Simulation summary

According to B2GP-PLYP-D3(BJ)//ωB97X-D3(BJ), the ionizing collision of an electron with a free CuF(OH) molecule producing Cu(OH) + F⁺ + 2e (remark: not checked against measurements; the double hybrid and the other functionals disagree) has a thermochemical onset at 0 K of 20.57 eV.

At the B2GP-PLYP-D3(BJ)//ωB97X-D3(BJ) level, the gas-phase ion-pair formation e⁻ + BF3(SMe2) → BF2(SMe2)⁺ + F⁻ + e⁻ (remark: not checked against measurements) shows a thermochemical onset at 0 K of 8.99 eV.

At the ωB97M-V//ωB97X-D3(BJ) level, neutral loss of NH3 on electron ionization of gaseous HfF(NH3) (products: HfF⁺ + NH3 + 2 e⁻) (remark: not checked against measurements; spin-contaminated) shows a thermochemical onset at 0 K of 8.00 eV.

At the B2GP-PLYP-D3(BJ)//ωB97X-D3(BJ) level, the gas-phase dissociative ionization e⁻ + Hf(NMe2)(OH)2 → Hf(OH)2⁺ + NMe2 + 2 e⁻ (remark: not checked against measurements) shows a thermochemical onset at 0 K of 10.39 eV.

According to PBE0-D3(BJ)//ωB97X-D3(BJ), the electron-attachment-induced fragmentation of vapor-phase MoF2Cl into MoF2⁻ and neutral Cl (remark: not checked against measurements; a ground state's spin is unsure) has a thermochemical onset at 0 K of 2.76 eV.

At the ωB97M-V//ωB97X-D3(BJ) level, the gas-phase dissociative ionization e⁻ + AlMe(OAc) → AlMe + OAc⁺ (rearranged) + 2 e⁻ (remark: not checked against measurements) shows a thermochemical onset at 0 K of 11.71 eV.

At the r²SCAN-D4//ωB97X-D3(BJ) level, the gas-phase dissociative electron attachment e⁻ + RuCpEt(CO) → RuCp(CO) + C2H5⁻ (remark: not checked against measurements) shows a thermochemical onset at 0 K of 3.29 eV.

According to PBE0-D3(BJ)//ωB97X-D3(BJ), the electron-attachment-induced fragmentation of vapor-phase CH3CHF into CH3CF⁻ and neutral H (parent molecule: 1-fluoroethyl radical) (remark: not checked against measurements) has a thermochemical onset at 0 K of 3.54 eV.

At the PBE0-D3(BJ)//ωB97X-D3(BJ) level, the gas-phase ion-pair formation e⁻ + Mo(iPrCp)2H → Mo(iPrCp)2⁺ + H⁻ + e⁻ (remark: not checked against measurements) shows a thermochemical onset at 0 K of 7.53 eV.

According to B2GP-PLYP-D3(BJ)//ωB97X-D3(BJ), the gas-phase dissociative ionization e⁻ + FeH2(CO) → FeH(CO)⁺ + H + 2 e⁻ (remark: not checked against measurements; a ground state's spin is unsure) has a thermochemical onset at 0 K of 9.44 eV.

At the ωB97M-V//ωB97X-D3(BJ) level, dissociative electron attachment to gas-phase SeF4 yielding F⁻ and SeF3 (remark: not checked against measurements) shows a thermochemical onset at 0 K of 0.52 eV.

According to PBE0-D3(BJ)//ωB97X-D3(BJ), the gas-phase dissociative ionization e⁻ + PMe2(OtBu) → PMe2⁺ + OtBu + 2 e⁻ (remark: not checked against measurements) has a thermochemical onset at 0 K of 11.44 eV.

According to B2GP-PLYP-D3(BJ)//ωB97X-D3(BJ), electron-impact ion-pair formation from gas-phase RuCl3 giving RuCl2⁺ and Cl⁻ (remark: not checked against measurements) has a thermochemical onset at 0 K of 8.55 eV.

According to r²SCAN-D4//ωB97X-D3(BJ), the gas-phase dissociative ionization e⁻ + nPrCHO → CH3CH2CHCHO + H⁺ + 2 e⁻ (parent molecule: butanal) has a thermochemical onset at 0 K of 17.16 eV.

According to r²SCAN-D4//ωB97X-D3(BJ), the gas-phase dissociative electron attachment e⁻ + WF5(NHMe) → WF5⁻ + NHMe (remark: not checked against measurements) has a thermochemical onset at 0 K of 1.30 eV.

According to r²SCAN-D4//ωB97X-D3(BJ), the ionizing collision of an electron with a free CoOI molecule producing CoO + I⁺ + 2e (remark: not checked against measurements; includes a large, rough spin-orbit shift) has a thermochemical onset at 0 K of 13.41 eV.

According to ωB97M-V//ωB97X-D3(BJ), the gas-phase dissociative ionization e⁻ + CuCp(CNMe) → CuCp⁺ + CNMe + 2 e⁻ (CNMe: methyl isocyanide) (remark: not checked against measurements) has a thermochemical onset at 0 K of 9.52 eV.

At the CCSD(T)//ωB97X-D3(BJ) level, the gas-phase ion-pair formation e⁻ + AlMe(NEtMe) → AlMe⁺ + NEtMe⁻ + e⁻ (remark: not checked against measurements) shows a thermochemical onset at 0 K of 9.60 eV.

At the PBE0-D3(BJ)//ωB97X-D3(BJ) level, the gas-phase dissociative electron attachment e⁻ + Mg(EtCp)2 → Mg(EtCp)⁻ + EtCp (remark: not checked against measurements) shows a thermochemical onset at 0 K of 2.32 eV.

According to PBE0-D3(BJ)//ωB97X-D3(BJ), the gas-phase dissociative electron attachment e⁻ + Rh(C5Me5)(C2H4) → Rh(C5Me5)⁻ + C2H4 (remark: not checked against measurements) has a thermochemical onset at 0 K of 1.50 eV.

At the PBE0-D3(BJ)//ωB97X-D3(BJ) level, the ionizing collision of an electron with a free MoSCl4 molecule producing MoCl4 + S⁺ + 2e (remark: not checked against measurements) shows a thermochemical onset at 0 K of 13.10 eV.

At the CCSD(T)//ωB97X-D3(BJ) level, the gas-phase dissociative electron attachment e⁻ + B(SMe)3 → B(SMe)2 + SMe⁻ (remark: not checked against measurements) shows a thermochemical onset at 0 K of 2.43 eV.

According to CCSD(T)//ωB97X-D3(BJ), the gas-phase dissociative ionization e⁻ + SiH2(OMe) → SiH(OMe)⁺ + H + 2 e⁻ (remark: not checked against measurements) has a thermochemical onset at 0 K of 10.75 eV.

According to PBE0-D3(BJ)//ωB97X-D3(BJ), the gas-phase dissociative electron attachment e⁻ + GeH2(OMe) → GeH(OMe) + H⁻ (remark: not checked against measurements) has a thermochemical onset at 0 K of 1.19 eV.

At the ωB97M-V//ωB97X-D3(BJ) level, the gas-phase dissociative electron attachment e⁻ + Mo(CO)2(CNMe) → Mo(CO)(CNMe)⁻ + CO (CNMe: methyl isocyanide) (remark: not checked against measurements) shows a thermochemical onset at 0 K of 1.43 eV.

According to ωB97M-V//ωB97X-D3(BJ), the gas-phase dissociative electron attachment e⁻ + FeCpH(CO)2 → FeCpH(CO)⁻ + CO (remark: not checked against measurements) has a thermochemical onset at 0 K of 0.49 eV.

At the CCSD(T)//ωB97X-D3(BJ) level, dissociative electron attachment to gas-phase Mo(O)HCl yielding H⁻ and MoOCl (remark: not checked against measurements; some of this molecule's thresholds have a large triples correction) shows a thermochemical onset at 0 K of 2.18 eV.

According to PBE0-D3(BJ)//ωB97X-D3(BJ), the gas-phase dissociative ionization e⁻ + CHClBr → CClBr + H⁺ + 2 e⁻ (remark: not checked against measurements) has a thermochemical onset at 0 K of 17.44 eV.

At the PBE0-D3(BJ)//ωB97X-D3(BJ) level, the gas-phase electron-impact dissociative ionization e + Zr(O)H → ZrH⁺ + O + 2e (remark: not checked against measurements) shows a thermochemical onset at 0 K of 14.36 eV.

According to PBE0-D3(BJ)//ωB97X-D3(BJ), the gas-phase electron-impact dissociative ionization SiCl2(NiPr2) + e⁻ → NiPr2⁺ (rearranged) + SiCl2 + 2e⁻ (remark: not checked against measurements) has a thermochemical onset at 0 K of 7.41 eV.

According to B2GP-PLYP-D3(BJ)//ωB97X-D3(BJ), the fragmentation of gaseous MgF(OH) into MgF and OH⁻ upon electron capture (remark: not checked against measurements) has a thermochemical onset at 0 K of 2.85 eV.

At the CCSD(T)//ωB97X-D3(BJ) level, the gas-phase dissociative electron attachment e⁻ + InMe3(NH3) → InMe2(NH3)⁻ (as loosely held pieces) + CH3 (remark: not checked against measurements) shows a thermochemical onset at 0 K of 1.84 eV.